| formula | symmetry | system | theory | remark | result |
|---|---|---|---|---|---|
| W(CH3) adsorbed on Si-terminated tetragonal WSi2(112) precovered with 4.8 CH per nm² | - | surface cell area 1.24 nm² | rev-vdW-DF2 | the surface itself rearranges | smallest bond length between W of the adsorbate and Si of the surface 2.44 Å; nearest-neighbour distance from adsorbate W to surface W 3.19 Å; W-C bond length of the adsorbed species 2.12 Å; length of the longest C-H bond within the adsorbed species 1.11 Å |
| a-InGaO (In:Ga = 3:1) | - | In atom (bonded to 6 O; 3.30 Å from the defect) at interstitial H (charge -1; as a hydroxyl; nearest metals Ga at 2.3 Å, In at 2.7 Å, In at 2.8 Å, In at 2.9 Å and In at 3.1 Å) | r2SCAN | not checked against measurements; a learned potential made the glass; metals trap two of the electrons, and in HSE06 such forms are almost never as stable as charge +1; includes a lasting rearrangement of the glass; without the cell's charged background, about 0.2 eV higher per unit of positive charge; with the core hole its sign may differ | In 1s binding energy shift without final-state effects, relative to the In average in the defect-free film -0.04 eV; In 1s binding energy shift in the initial-state approximation, relative to the same atom without the defect -0.06 eV |
| a single Al adatom on Cu(110) under 3% of biaxial tension | - | - | RPBE | the same calculation in r2SCAN+rVV10 missed its lab check on metal adatoms; the adatom is metastable, as it's lower once it enters or rearranges the surface | Eb of the adatom relative to the free atom (negative = bound) -3.348 eV |
| gaseous SnHEt2 | - | name: diethylhydridotin | binary-encounter-Bethe (BEB) theory on G0W0 levels//ωB97X-D3(BJ) | this method missed its lab check | peak value of the total electron ionisation cross-section Q_ion 17.5 Å² |
| reaction Rh(acac)3(g) + 9 N2H4(g) → Rh(s) + 6 CO(g) + 21/2 H2(g) + 9 N2(g) + 9 CH4(g) | - | acac: acetylacetonate | ωB97M-V with measured sublimation enthalpies | this method missed its lab check | ΔH(298 K) of reaction -9.76 eV |
| monoclinic BiSbTe3 | P2/m | substitutional Be on the Sb site, chemically ordered alloy, elemental reservoirs (Δμi = 0 for all species) | rev-vdW-DF2 with HSE06 band edges | an unsure finite-size correction; not checked against measurements | formation energy for EF in the middle of the band gap 0.33 eV; favored charge state for the Fermi level at the gap center -1 e |
| wurtzite-structured ZnO(10-10) with no adsorbates | - | reaction Ta(NMe2)5 → Ta(NMe2)4* + NMe2* (dissociative adsorption), 1.34 nm² surface cell | rev-vdW-DF2//r²SCAN+rVV10 | r2SCAN+rVV10 missed its lab check on barriers; a lower path may exist; crowded by its periodic images | barrier height referenced to the adsorbed state 0.46 eV; ΔETS with reactants at infinite separation as reference -1.36 eV; backward reaction barrier 1.02 eV; energetic span of the reaction path (largest rise from any state to a later one) 0.46 eV |
| SiO2(101) (α-cristobalite, 4.9 single silanols/nm²) | - | band of the O-H stretch of OH bonded to Si (one mode per cell) at the reacting site before the step O-Ru(C5H5)* + HCOOH → O-Ru(O2CH)* + CpH (earlier: RuCp2 binds at O-H and loses Cp as CpH), cell area 1.6 nm² | PBEsol | such values missed their lab check in r2SCAN+rVV10 | harmonic vibrational wavenumber ν̃ 3611 cm-1 |
| Si(100)-(2×1) with two Cl atoms per dimer, one at each end | - | surface Cl atom (bonded to Si, and to C of the adsorbate; 0.1 Å above the adsorbate-free surface's top heavy atom) beside intact adsorbed CH2, adsorbed at an areal density of 0.85/nm² | PBEsol ΔSCF on r²SCAN+rVV10 geometries | at best metastable, as a reacted form is lower | Cl 2p3/2 BE (vs. E_vac of the adsorbate-free surface, one-point calibration to experiment) 206.12 eV |
| complex of added hydrogen and a trivalent carbon center (back-bonded to three Si) near the interface in structural model 4 of SiO2-covered polar-face 4H-SiC | - | 0.9 Å inside 4H-SiC from interface 2, SiO2/4H-SiC on the (000-1) C face | r2SCAN | one site in one model; a lower structure may be missing; the same calculation in HSE06 missed its lab check | binding energy with respect to atomic H (positive = exothermic binding), q = 0 → 0 4.35 eV; E_bind relative to an isolated H atom (Fermi energy at the 4H-SiC VBM, positive for exothermic binding) 4.35 eV; binding energy with respect to free atomic hydrogen for a mid-gap Fermi level in 4H-SiC (positive means favourable) 4.35 eV; binding energy with respect to free atomic hydrogen for a Fermi level at the 4H-SiC conduction-band edge (positive means favourable) 3.12 eV |
| amorphous In-Ga-Zn oxide (In:Ga:Zn = 1:1:4) | - | In atom (with a share of the trapped electrons; neighbours O at 2.14, 2.22, 2.23 and 2.26 Å; nearest metal Zn at 2.63 Å; 4.28 Å from the defect) at interstitial H (charge -1; as a hydroxyl; nearest metals Zn at 2.3 Å, Zn at 2.7 Å, Zn at 2.7 Å, Ga at 2.8 Å and In at 2.8 Å) | r2SCAN | not checked against measurements; a learned potential made the glass; metals trap two of the electrons, and in HSE06 such forms are almost never as stable as charge +1; includes a lasting rearrangement of the glass; without the cell's charged background, about 0.2 eV higher per unit of positive charge; with the core hole its sign may differ | In 1s binding energy shift without final-state effects, relative to the In average in the defect-free film 0.16 eV; In 1s binding energy shift in the initial-state approximation, relative to the same atom without the defect 0.23 eV |
| antipolar orthorhombic Pbca Hf0.5Zr0.5O2 with a strontium cation fraction of 6.25% and a compensating oxygen-vacancy concentration of 3.12% of O sites | - | epitaxial constraint: polar phase (111), biaxial strain -2%, orientation of lowest energy for this phase, 1 SQS, Hf15Zr15Sr2O62 | r²SCAN+rVV10 | not checked against measurements | film energy relative to the polar orthorhombic phase (Pca2_1) film -31.2 meV per formula unit |
| monoclinic ZrO2 | P21/c | Ga on Zr's site next to Nb on Zr's site, in its lowest form at each charge | r2SCAN | its two charges lie on unlike sites or axes; not checked against measurements | acceptor ionization energy (-1/0) 3.50 eV; linear pressure coefficient of ε(0/-1) − E_VBM 17 meV/GPa; pressure coefficient of EC − ε(0/-1) -17 meV/GPa |
| a-InZnO (In:Zn = 5:1) | - | O atom (bonded to 3 In and 2 Zn; 2.85 Å from the defect) at interstitial H (charge -1; as H on metal; nearest metals In at 1.8 Å, In at 1.9 Å, Zn at 2.2 Å, Zn at 3.5 Å and In at 3.5 Å) | HSE06 on r²SCAN geometries | such values missed their lab check; a learned potential made the glass; usually not the lowest form at this charge | ¹⁷O quadrupole coupling constant (C_Q) 1.55 MHz |
| amorphous HfO2 after 10.0 per nm² O-to-2 F replacements on the bare surface | - | recoil ejection of HfF from the surface, Hf at z_top − 3.39 Å (z_top = highest atom), HfF kicked as one unit along the outward normal with its shared ligands, bonded to the surface via 3 Hf-O, 2 Hf-F and 1 F-Hf, A = 1.19 nm², T = 0 K | r²SCAN+rVV10 on r²SCAN geometries | not checked against measurements; a learned potential made the glass | unrelaxed removal energy of neutral HfF (all atoms fixed) 21.05 eV |
| SiMe3Cl adsorbed on GaN(10-10), with one NH2 on each top Ga and one H on each top N | - | coverage 1.01 per nm², intact | ωB97M-V//r²SCAN+rVV10 | not checked against measurements | electronic adsorption energy ΔE_ads, exothermic negative -0.48 eV |
| the aqueous cleavage of the Si-B bond of SiF3-BH3⁻ (a cluster model of boron-doped silicon) by OH⁻ | - | 3 further explicit waters, etchant at 1 mol/L, associative path | ωB97M-V/SMD//B3LYP-D4 | this method missed its lab check; continuum solvation is poor at so high a charge | gas-phase electronic energy component of the Gibbs free energy of activation at 25 °C 321.2 kJ/mol; continuum solvation term of the activation Gibbs energy ΔG‡ at 25 °C -277.1 kJ/mol; zero-point vibrational energy (ZPVE) contribution to the Gibbs energy of activation at 25 °C 9.4 kJ/mol; thermal contribution to the activation enthalpy (excluding zero-point energy) at 25 °C -6.3 kJ/mol; entropic contribution (−TΔS‡) to the Gibbs free energy of activation at 25 °C 67.8 kJ/mol |
| amorphous mixed oxide of indium, gallium and zinc in the atomic proportions 3:1:1 | - | Zn atom (bonded to 4 O at 1.91 to 1.96 Å), pristine structure from quench run 6 | r²SCAN with semicore states | such values missed their lab check; a learned potential made the glass | C_Q(⁶⁷Zn) -13.4 MHz |
| As2Se3 in the amorphous state | - | one NH3 molecule, transition state at a single cell's bottleneck: centre to nearest atom of the empty glass 2.09 Å, shortest guest–glass separation N···As 2.48 Å | r²SCAN+rVV10 | a learned potential made the glass; a lower path may be missing | 7th highest harmonic eigenfrequency of the guest with the glass immobilised 500 cm-1; 8th highest harmonic eigenfrequency of the guest with the glass immobilised 470 cm-1; 9th highest harmonic eigenfrequency of the guest with the glass immobilised 270 cm-1; 10th highest harmonic eigenfrequency of the guest with the glass immobilised 210 cm-1; 11th highest harmonic eigenfrequency of the guest with the glass immobilised 180 cm-1 |
| bare (0001)-oriented slab of hexagonal La2O3 | - | surface O atom (bonded to 4 La; 0.8 Å below the adsorbate-free surface's top heavy atom) beside intact adsorbed HfCl4, adsorbed at an areal density of 0.83/nm² | PBEsol ΔSCF on r²SCAN+rVV10 geometries | its lab check passed, but had no case like this; the substrate's O line converged slowly; a little less sure, as it converged slowly | EB(O 1s) − EB(substrate O 1s) -0.11 eV |
| the gas-phase addition MoO2(acac)2 + HCHO → Mo(HCOO)(acac)2(OH) | - | acac: acetylacetonate | ωB97X-D3(BJ) | - | relative entropy of the step-2-of-2 transition state with respect to the separated reactants at 298 K and 1 bar, triplet pathway -166.3 J/(mol K); zero-point contribution to the transition-state enthalpy relative to the separated reactants, triplet path, step 2 of 2 -4.7 kJ/mol |
| clean (110) surface of tungsten | - | O atom (in C4H10O2P; bonded to H and P, and to W of the surface) of reacted BuPO3H2 (split into C4H10O2P (on W) and OH (on W)), adsorbed at an areal density of 0.67/nm² | r²SCAN+rVV10 | other products may be lower | O-H bond distance 0.97 Å; O-P bond distance 1.70 Å; d(O–W_surf) 2.33 Å; z coordinate relative to the highest non-hydrogen atom of the slab without adsorbate 2.3 Å |
| Hf0.5Zr0.5O2, tetragonal, S.G. P42/nmc, cation sites 9.38% Y and 9.38% V | - | zero stress, one Hf13Zr13Y3V3O64 special quasirandom structure (SQS) | r²SCAN+rVV10 | this method missed its lab check | ⟨ε^S⟩, static relative permittivity 38.7; smallest principal static relative permittivity, strain-clamped 23.9; ε2^S (static, ε1^S ≤ ε2^S ≤ ε3^S, principal values) 39.9; greatest principal value of the static relative permittivity tensor at zero strain change 52.3 |
| clean β2(2×4)-reconstructed InAs(001) | - | reaction AsH2C(CH3)3(g) → AsHC(CH3)3* + H* (dissociative adsorption) at the two atoms of one dimer (bare As and bare As), outermost-layer dimer, 2.96 nm² slab cell | r²SCAN+rVV10 | this method missed its lab check on barriers; the adsorbed state is at another site | barrier height referenced to the adsorbed state 1.47 eV |